First-principles data

HSE gives the Si(110)/SiO2 interface (model C) with an atom of phosphorus migrating along Si³⁺–O–Si⁴⁺ (bridge 5, bridging angle 132°) a formation energy with respect to the atom in crystalline silicon of 2.40 eV, an energy difference for the hop (final minus initial) of 0.223 eV and an activation energy for migration of 1.73 eV. PET-MAD (a learned potential) gives C hopping along Si⁰-Si³⁺-O at a Si(110)/SiO2 interface, model H (entry 38: Si-Si 2.33 Å, Si-O-Si 137°) an energy difference for the hop (final minus initial) of 4.46 eV and an activation energy for migration of 4.49 eV. PET-MAD (a learned potential) gives an elementary silicon diffusion step along the O–Si⁴⁺–O linkage in model A of the Si(111)–SiO2 boundary (around site 16, Si–O–Si = 139° and 152°) a formation energy with respect to the atom in crystalline silicon of 3.86 eV, an energy difference for the hop (final minus initial) of 0.918 eV and an activation energy for migration of 2.73 eV. HSE06 (our DFT code) predicts that oxygen on Ir(111) at +2.5% strain has an oxygen adsorption energy (θ = 1/4 ML) of -1.45 eV, a differential O adsorption energy from 1/4 to 1/2 ML of -1.22 eV, an E_ads(O) from 1/2 to 1 ML of -0.796 eV and an adsorption-induced work-function shift ΔΦ at θ = 1/4 ML of 0.30 eV. r²SCAN (VASP, on a learned potential's structure) predicts that Sb hopping along O-Si⁴⁺-O at a Si(111)/SiO2 interface, model A (around 7: Si-O-Si 131° and 127°) has a formation energy with respect to the atom in crystalline silicon of 3.97 eV and an energy difference for the hop (final minus initial) of 0.835 eV. the mean of r²SCAN and BEEF-vdW predicts that O/Al/Rh/Al(111) at +2% strain has an oxygen adsorption energy (θ = 1/4 ML) of -4.38 eV, a differential O adsorption energy from 1/4 to 1/2 ML of -4.58 eV, an E_ads(O) from 1/2 to 1 ML of -5.30 eV, an adsorption-induced work-function shift ΔΦ at θ = 1/4 ML of 0.31 eV, a perpendicular stretch frequency ν_⊥ of O adatoms at 1/4 ML of 439 cm-1 and a surface–subsurface layer swap energy with adsorbed O of 2.3 eV atom⁻¹. the mean of r²SCAN and BEEF-vdW predicts that oxygen on a monolayer of Co on Ir(111) at -4.8% strain has an oxygen adsorption energy (θ = 1/4 ML) of -2.89 eV, a differential O adsorption energy from 1/4 to 1/2 ML of -2.17 eV, an E_ads(O) from 1/2 to 1 ML of -1.76 eV, an adsorption-induced work-function shift ΔΦ at θ = 1/4 ML of 0.56 eV and a surface–subsurface layer swap energy with adsorbed O of 0.37 eV atom⁻¹. PET-MAD (a learned potential) predicts that the Σ5(210) Rh GB interstitially co-doped with S at position 1 and Si at position 2 has a per-defect segregation energy of -1.36 eV, a grain boundary formation energy of -1.32 J m⁻² and an excess volume ΔV/A of 2.08 Å. HSE06 + spin-orbit coupling predicts that carbon replacing silicon at site 3 (surrounded by 1 Ti and 4 Si) in atomic plane 2 of sample 1 of an amorphous Ti0.62Si0.38 contact on silicon has a segregation energy relative to the bulk of 0.377 eV and a Φ_Bn shift of 0.125 eV. PET-MAD (a learned potential) predicts that the Si⁰–Si³⁺–O migration step for Li in structure E of the (111) Si–SiO2 interface (entry 1 with Si–Si = 2.33 Å and Si–O–Si = 114°) subjected to -1.5% strain has a formation energy with respect to the atom in crystalline silicon of -0.312 eV and an activation energy for migration of 0 eV. BEEF-vdW (Quantum ESPRESSO) gives O/Pt/Ir/Pt(111) at +2.5% strain an oxygen adsorption energy (θ = 1/4 ML) of -1.12 eV, a differential O adsorption energy from 1/4 to 1/2 ML of -0.778 eV, an E_ads(O) from 1/2 to 1 ML of -0.0848 eV and a perpendicular stretch frequency ν_⊥ of O adatoms at 1/4 ML of 371 cm-1. PET-MAD (a learned potential) gives the Mo Σ17(530) boundary (O in interstitial void no. 2) a per-defect segregation energy of -2.24 eV, a grain boundary formation energy of 0.543 J m⁻² and an excess volume ΔV/A of 0.347 Å. a tunnelling model on r²SCAN (VASP, relaxed) predicts that Sn replacing Si in atomic layer 3 of the interface between amorphous Ti0.50(Si,Ge)0.50 and Si0.5Ge0.5 (site 1, coordinated to 1 Ge and 3 Si, wide sample 10) has a log10 of the specific contact resistance in Ω cm² of -8.80. B3LYP-D4 (PySCF, basis: jun-cc-pV(Q+d)Z) predicts that the F2(HO)Si-OSiH3 + HF + H2O reaction has an activation barrier of 0.158 eV and a net energy change on reaction of -0.060 eV. r²SCAN (CP2K, on a learned potential's structure) predicts that the Cu Σ5(210) GB with O inserted into cavity 1 has a GB resistance-area product (RA) of 1.240 fΩ m². PET-MAD (a learned potential, unrelaxed) gives sulfur replacing silicon at site 2 (surrounded by 1 Ti and 4 Si) in atomic plane 1 of sample 3 of an amorphous Ti0.33Si0.67 contact on silicon a segregation energy relative to the bulk of -1.26 eV. the mean of r²SCAN and BEEF-vdW gives oxygen on a monolayer of Ti on Re(0001) at +2% strain an oxygen adsorption energy (θ = 1/4 ML) of -6.42 eV and a surface–subsurface layer swap energy with adsorbed O of 1.0 eV atom⁻¹. PET-MAD (a learned potential) gives a Σ27(552) grain boundary in Mo with O in hole 2 and its roomy atom taken out and S for its tight atom a per-defect segregation energy of -2.00 eV and an excess volume ΔV/A of 1.10 Å. HSE06 + spin-orbit coupling gives the As-for-Si substitution in layer 1 of a-Ti0.50(Si,Ge)0.50/Si0.5Ge0.5 interface sample 15 (site 1, NN: 3 Ge + 1 Si) a segregation energy relative to the bulk of -1.01 eV and a Φ_Bn shift of -0.417 eV. r²SCAN (VASP, relaxed) predicts that silicon contacted by amorphous Ti0.50Si0.50 (sample 23) with Sn in place of Si at site 1 of plane 4 (4 neighboring Si atoms) has a segregation energy relative to the bulk of 0.057 eV, a Φ_Bn shift of -0.0384 eV and an added volume ΔV from the dopant of 7.18 Å^3. PET-MAD (a learned potential) predicts that gallium diffusion via the Si⁰–Si²⁺–O pathway at a rough SiO2/Si(001) interface (entry 27: d(Si–Si) = 2.45 Å, ∠Si–O–Si = 142°) has a formation energy with respect to the atom in crystalline silicon of 3.07 eV and an activation energy for migration of 0.115 eV. PET-MAD (a learned potential) gives a (10-15) grain boundary in Ru, second form, with O in hole 3 and O for its roomy atom and O for its tight atom a per-defect segregation energy of -1.85 eV, a grain boundary formation energy of -0.939 J m⁻² and an excess volume ΔV/A of 1.08 Å. r²SCAN gives B for Si in plane 1 (site 1, with 1 Ti and 4 Si as neighbours) at a contact of amorphous Ti0.50Si0.50 on Si, sample 10 an added volume ΔV from the dopant of -9.45 Å^3, a post-dopant-removal residual energy of 0.00061 eV and a magnitude of the irreversible volume change left after dopant removal of 0.15 Å^3. PET-MAD (a learned potential) predicts that Pb hopping along Si⁰-Sn(for Si²⁺)-O at a rough Si(001)/SiO2 interface (entry 7: Si-Si 2.40 Å, Si-O-Si 132°) at +3.0% strain has a formation energy with respect to the atom in crystalline silicon of 0.865 eV and an energy difference for the hop (final minus initial) of -1.41 eV.